Simulation summary

Q: What does HSE06 at r2SCAN's lattice give for a F–N defect pair (F_O–N_O) in α-SnO (P4/nmm) (C2 geometry, q = 0)?
A: The mean N–Sn distance over 4 neighbors of the defect N atom in a 72-site cell with one k-point is 2.178 Å and the mean F–Sn distance over 2 neighbors of the defect F atom in a 72-site cell with one k-point is 2.300 Å.